{"formula": "monoclinic zirconium oxide", "case": "Ru(Zr) center, charge -1, spin 1/2, about C1 symmetry, nucleus: Zr with 7 O at 2.05 to 2.29 Å, 3.33 Å from the atom with the most spin", "xc": "DD-PBE0 on HSE06 geometries", "remark": "hardly checked against measurements for such a metal; the isotropic part is numerically unsure by about 3 MHz; the isotropic part lacks core polarization", "⁹¹Zr isotropic hyperfine coupling constant [MHz]": -8.42}